Calculated properties

- Aurivillius-phase SrBi₂Ta₂O₉ (Cmc2₁), gallium substituting for tantalum: DFT (r2SCAN) Bader charge of the Ga atom (defect charge -2) 2.04 e
- TiO2 (I41/amd), anatase structure, in tension along [100], other stresses relaxed: DFT (r2SCAN) (remark: past the first instability in r2SCAN) distance between the Ti-O neighbours that the load stretches most (at 5% tensile strain) 2.011 Å, distance between the Ti-O neighbours that the load stretches most (at 7.5% tensile strain) 2.054 Å, distance between the Ti-O neighbours that the load stretches most (at 10% tensile strain) 2.098 Å, distance between the Ti-O neighbours that the load stretches most (at 12.5% tensile strain) 2.144 Å, distance between the Ti-O neighbours that the load stretches most (at 15% tensile strain) 2.189 Å, distance between the Ti-O neighbours that the load stretches most (at 17.5% tensile strain) 2.235 Å
- HfO2 (Pca21), Y on Hf's site next to Zr on Hf's site, charge +1, spin 1, about C1 symmetry, nucleus: Hf with 7 O at 2.02 to 2.18 Å, 2.18 Å from the atom with the most spin: PBEsol on HSE06 geometries (remark: the electron may be partly the host's own; the isotropic part lacks core polarization) isotropic ¹⁷⁷Hf hyperfine coupling a -11.0 MHz, axial ¹⁷⁷Hf hyperfine coupling b (A∥ = a + 2b) -0.22 MHz
- tetragonal ordered Mg₀.₅Zn₀.₅Se (P4̄m2), platinum substituting for magnesium, an ordered alloy: r2SCAN+rVV10 with HSE06 band edges lowest stable charge -2 e
- cubic Ru (Fm3̄m), in tension along [221], other stresses relaxed: DFT-PBEsol (remark: past the first instability in r2SCAN) true tensile stress (at 17.5% tensile strain) 41.6 GPa
- pristine MgO(100), ordered monolayer of the alcohol C8H18O (R-OH → RO* + H*, R = octyl, H* on a surface anion), 4.55 molecules per nm², 2 per cell: rev-vdW-DF2 (remark: this kind of calculation missed its lab check; protons moved, so the layer isn't quite the equation's product) monolayer thickness (from the uncoated surface's top atom to the molecules', not counting H) 10.1 Å
- the gas-phase protolysis NbF5 + CH3SH → Nb(CH3S)F4 + HF: transition-state theory with Eckart tunneling on r2SCAN-D4//ωB97X-D3(BJ) (remark: the same calculation in ωB97M-V missed its lab check on rates) log10 of the rate constant in cm³ molecule⁻¹ s⁻¹ (100 °C, high-pressure limit) -18.0, log10 of the rate constant in cm³ molecule⁻¹ s⁻¹ (200 °C, high-pressure limit) -16.8, log10 of the rate constant in cm³ molecule⁻¹ s⁻¹ (300 °C, high-pressure limit) -16.2, log10 of the rate constant in cm³ molecule⁻¹ s⁻¹ (400 °C, high-pressure limit) -15.8
- gas-phase dissociation Sc(allyl)3 → Sc(allyl)2 + allyl: PBE0-D3(BJ)//ωB97X-D3(BJ) (remark: not checked against measurements) bond dissociation energy at 0 K 2.81 eV
- gaseous HfCl4(PMe3), name: tetrachloro(trimethylphosphine)hafnium: binary-encounter-Bethe (BEB) theory on G0W0 levels//ωB97X-D3(BJ) (remark: not checked against measurements) total electron-impact ionization cross section at 10 eV 0.0346 Å², total electron-impact ionization cross section at 12 eV 0.634 Å², total electron-impact ionization cross section at 15 eV 4.55 Å², total electron-impact ionization cross section at 20 eV 12.2 Å², total electron-impact ionization cross section at 30 eV 22.3 Å², total electron-impact ionization cross section at 50 eV 29.9 Å²
- F at the Σ9 (114)[11̄0] symmetric tilt boundary in face-centred cubic Cu, 0.92 solute atoms per nm²: RPBE (remark: the same calculation in r2SCAN missed its lab check; a lower structure may exist) segregation energy from its most stable site in bulk Cu (negative if bound) (most stable site) -0.40 eV
- hydroxylated α-cristobalite SiO₂(101) (single silanols, 4.9 OH/nm²), O atom (in C4H10O2Sb; bonded to C and Sb) of the adsorbed product of the step O-H* + Sb(OEt)3 → O-Sb(OEt)2* + EtOH, coverage 0.61 per nm²: PBEsol ΔSCF on r2SCAN+rVV10 geometries (remark: not checked against measurements; the product may have lower forms; less sure, as electrons probably drifted into a level that the hole pulls down) core-level O 1s binding-energy shift (relative to O bonded to C and Sb in gaseous Sb(OEt)3) -0.12 eV
- o-phase Hf₀.₅Zr₀.₅O₂ MIM stack (TiN(111) electrodes, O excess of 5.6 atoms nm⁻²), Ti atom (bonded to 3 N at 2.05 to 2.09 Å and 3 O at 2.13 to 2.18 Å; bonded to the added O; in the electrode's outer plane that the polarization points towards) at interstitial O (1.2 Å outside the electrode's outer plane that the polarization points towards) in a stack: r2SCAN ΔSCF (remark: atoms' shifts narrowly missed their lab check; one small model of the interface; the oxide has a head-to-head domain wall; includes a wider rearrangement of the stack; atoms move off their sites) core-level Ti 2p3/2 binding energy (from the Fermi level, calibrated to one measured line) 454.89 eV, core-level Ti 2p binding-energy shift (relative to the mean line inside the electrode without the defect) -0.26 eV
- rhombohedral LaAlO₃ (R3̄c), complex formed by fluorine substituting for oxygen and magnesium substituting for aluminum, in its lowest form at each charge: HSEsol (remark: rough, as the host's stress is far from linear; the supercell may bias an open shell's anisotropy; not checked against measurements) lowest principal value of the elastic dipole (positive if it expands the crystal) (charge +2, Fermi level at the valence band top) 4.9 eV, middle principal value of the elastic dipole (positive if it expands the crystal) (charge +2, Fermi level at the valence band top) 10.8 eV, highest principal value of the elastic dipole (positive if it expands the crystal) (charge +2, Fermi level at the valence band top) 17.8 eV
- monoclinic ZrO₂, selenium substituting for oxygen, on the O site with 3 Zr neighbours at a mean 2.09 Å, net spin 1 μB at charge +1 and 0 μB at charge 0: DFT (r2SCAN) (remark: it has rearranged away from the named sites; one charge is never the lowest (negative U); such values missed their lab check) emission width at 0 K (electron capture at charge +1) 0.52 eV
- non-crystalline In–Ga–Zn oxide with [In]:[Ga]:[Zn] = 4:1:1, 102 O atoms, defect-free, quenched sample 7: DFT (r2SCAN) (remark: not checked against measurements; a learned potential made the glass) standard deviation over atoms of the initial-state O 1s shift 0.36 eV, lowest initial-state O 1s binding-energy shift (relative to their mean) -0.79 eV, highest initial-state O 1s binding-energy shift (relative to their mean) 0.93 eV
- am-Ga₂O₃, O atom (bonded to 3 Ga; 3.86 Å from the defect) at interstitial H (charge +1; as a hydroxyl; nearest metals Ga at 2.3 Å, Ga at 2.6 Å, Ga at 2.7 Å, Ga at 2.7 Å and Ga at 2.9 Å): HSE06 on r2SCAN geometries (remark: such values missed their lab check; a learned potential made the glass) quadrupole coupling C_Q of ¹⁷O 5.12 MHz
- HfSiO4 (I41/amd), interstitial Mn: hybrid DFT (HSE06) (remark: a lower state may be missing; less sure for a partly filled d or f shell; the host's gap may be too narrow; this method missed its lab check) transition level above valence band (+1/0) 5.86 eV, transition level below conduction band (+1/0) 1.39 eV
- decomposition of SiH₃CH₃* to CH₃* + SiH₃* on t-WSi₂(112) with Si termination and a precoverage of 16.9 F/nm², 1.24 nm² cell: harmonic transition-state theory on optB88-vdW//rev-vdW-DF2 (remark: the same calculation in rev-vdW-DF2 missed its lab check on clean surfaces' barriers; the layer has a lower arrangement that the search missed; the barrier may be too high, as the path starts above the reactants' lowest state; the surface itself rearranges; counts from the reactant's rearranged layer; the top may be too high, as its layer is in a higher form than the reactant's; may include a further rebuilding of the surface; only an estimate, as no saddle converged) log10 of the reaction probability per collision from the gas (300 °C, if the layer doesn't block it) -51.3
- F/NH-terminated β-Si₃N₄(0001) (6.0 F/nm², 6.0 NH/nm²), etch step (*N)2(*NH)SiF + FNO(g) → (*N)2SiF2 + *NH(NO) (FNO breaking the Si-N back bond (to *NH)), 1.50 nm² cell: rev-vdW-DF2//r2SCAN+rVV10 (remark: not checked against measurements) adsorption energy before reaction (negative if bound) -0.30 eV, reaction energy (from the separated reactants to the product) 0.87 eV
- F-covered monoclinic ZrO₂(1̄11), 18.0 F atoms/nm², reaction Zr* + 4 F* + 2 iPrOH(g) → Zr vacancy + ZrF2(OiPr)2(g) + 2 HF(g) at a top Zr atom (originally bonded to 6 F; already out on the surface, 6.4 Å from its lattice site), in a rebuilt form of the surface, 1.33 nm² cell: r2SCAN+rVV10 (remark: this method missed its lab check on which materials etch; the last uptake includes an O atom's return to its site; the surface has many rebuilt forms, and lower ones may exist; the surface is metastable, as it has a lower form) overall reaction energy per atom removed 3.31 eV
- Ga solute at the Σ5(310)[001] STGB in fcc Al, one solute atom per 1.01 nm²: DFT-PBEsol (remark: only its sign in r2SCAN was checked against measurements) Rice-Wang change in the work of separation per solute atom (negative if embrittling) (solute at its most stable site on either fracture surface) -0.29 eV
- c-Si, complex formed by a substitutional sulfur impurity and a substitutional antimony impurity, charge 0, spin 1/2, about C3v symmetry, nucleus: S with 3 Si at 2.31 Å, part of the defect, 2.31 Å from the atom with the most spin: DD-PBE0 on HSE06 geometries (remark: the cell is far too small for this state) quadrupole coupling eQVzz/h of ³³S 26.9 MHz, net spin on the atom (in its Voronoi cell) 0.032 electrons
- regular Si-Si bond with added H and F near the interface of SiO2 on Si(001) (model 3), 1.6 Å into the Si from interface 1: hybrid DFT (HSE06) (remark: one site in one model; the passivant doesn't stay bonded at the defect; the defect moves or rebonds away from this site; not checked against measurements) binding energy (positive if bound) relative to a free H atom and a free F atom (charge +2 before and after) 6.84 eV
- free-standing GeO₂ in the rutile structure (P42/mnm, (110) slab, thickness = 6 cation layers), 2×1 cell, bare, doped with 1 Hf for Ge per 36 Å² cell, dopants in the second cation layer: one-shot HSE06 on r2SCAN+rVV10 orbitals and geometries (remark: not checked against measurements) solution energy (taking up monoclinic HfO2 and giving off rutile GeO2) 1.246 eV per Hf
- orthorhombic Ni₂Si (Pnma), titanium substituting for nickel, the lowest of the inequivalent sites: optB86b-vdW on r2SCAN geometries (remark: not checked against measurements) solution energy (against bulk Ti and bulk Ni) 0.20 eV
- zinc-blende InP, complex formed by sulfur substituting for phosphorus and an indium-site vacancy, in its lowest form at each charge: DFT (r2SCAN) (remark: the spin is unsure) lowest principal value of the elastic dipole (positive if it expands the crystal) (charge 0) -7.9 eV, middle principal value of the elastic dipole (positive if it expands the crystal) (charge 0) -7.9 eV, highest principal value of the elastic dipole (positive if it expands the crystal) (charge 0) -1.0 eV
- cubic GaAs, carbon substituting for gallium, neutral, 1 unpaired electron: PBEsol (partly with r2SCAN force constants) + T-matrix (remark: not checked against measurements; leaves out scattering by the defect's spin or reorientation; the change in the bonds probably reaches beyond the atoms calculated; from a small supercell, whose images affect the defect strongly) lowest resonant phonon-scattering frequency (sharp or broad, from the scattering phase shifts) 3.2 THz
- AlAs (F-43m), in biaxial tension in (110), equal strains in the plane, free along its normal: RPBE (remark: not checked against measurements) ideal biaxial strength (first peak of the true stress) 11.5 GPa, engineering biaxial strain at the peak stress 16 %
- AlN(10-10), with one NH2 on each top Al and one H on each top N, band of the N-H stretch of hydrogen-bonded NH2 bonded to Al (one mode per cell) at the reacting site after the step N-H* + HfCl4 → N-HfCl3* + HCl, 0.9 nm² cell: DFT-PBEsol (remark: not checked against measurements; the product may have lower forms) infrared intensity (per cell, field normal to the surface) 0.7 km/mol
- reaction Al(CH3)3* → Al(CH3)2* + CH3* on Al/Ni-terminated NiAl(110) precovered with 3.0 (EtCp) per nm², 1.64 nm² cell: optB88-vdW//rev-vdW-DF2 (remark: the same calculation in rev-vdW-DF2 missed its lab check on clean surfaces' barriers; the saddle has no imaginary mode on a rigid slab; the layer rearranges into a higher form than its reference, and a lower one may exist; the top lies below the separated reactants or products) reverse activation barrier from the separately adsorbed products -0.03 eV
- α-Al₂O₃ (0001) (hydroxylated, bridging OH: 15.3 nm⁻²), Cl atom (in Cl4W; bonded to W; accepting 2 H bonds from O; one of 4 alike) of the adsorbed product of the step O-H* + WCl5 → O-WCl4* + HCl, coverage 0.73 per nm²: r2SCAN ΔSCF on r2SCAN+rVV10 geometries (remark: its lab check passed, but had no case like this; the product may have lower forms) core-level Cl 2p3/2 binding energy (from the vacuum level of the adsorbate-free surface, calibrated to one measured line) 203.31 eV
- cubic Mo₃Si (Pm3̄n), migration of the gold interstitial: DFT (r2SCAN) (remark: not checked against measurements) migration barrier (in all three dimensions) 1.41 eV, solution energy at the highest saddle (against bulk Au) 8.90 eV